DFT results

According to r²SCAN, SrPt2SnSb in P2_1/m has a 5d-projected electron count per Pt site in the occupied bands of 9.2, a barycentre of the filled part of the Pt 5d band referenced to the Fermi energy of -3.55 eV, a 5s-projected electron count per Sn site in the occupied bands of 1.5, a barycentre of the filled part of the Sn 5s band referenced to the Fermi energy of -7.81 eV, a 5p-projected electron count per Sn site in the occupied bands of 2.9 and a barycentre of the filled part of the Sn 5p band referenced to the Fermi energy of -3.37 eV.